Simulation summary

(101) surface of α-cristobalite SiO2 with a single-silanol density of 4.9 nm⁻², O atom (in C6H20HfN3O3Zr; bonded to H and Zr; accepting an H bond from O) of the adsorbed product of the step Zr-O-H* + Hf(NMe2)4 → Zr-O-Hf(NMe2)3* + HNMe2 (earlier: ZrCl4 binds at O-H and loses Cl as HCl, then H2O replaces the grafted group's Cl with OH, releasing HCl (three times)), coverage = 0.61/nm2; PBEsol ΔSCF on r2SCAN+rVV10 geometries (remark: its lab check passed, but had no case like this; the product may have lower forms); O 1s XPS peak position on a binding-energy scale zeroed at the adsorbate-free surface's vacuum level and calibrated with one measured line: 537.80 eV; XPS chemical shift of O 1s from the substrate component: -0.14 eV